[r2SCAN] a-InGaZnO4, O atom (bonded to 3 In and 1 Zn; 2.56 Å from the defect) at an O vacancy (charge 0; the missing O was bonded to 2 In and 2 Zn; nearest metals In at 1.4 Å, Zn at 1.8 Å, In at 2.4 Å, Zn at 2.8 Å and In at 3.8 Å) (remark: not checked against measurements; a learned potential made the glass; with the core hole its sign may differ): initial-state O 1s core-level binding energy shift relative to the O average in the defect-free film = -0.15 eV, change in the atom's initial-state O 1s binding energy on introducing the defect = 0.12 eV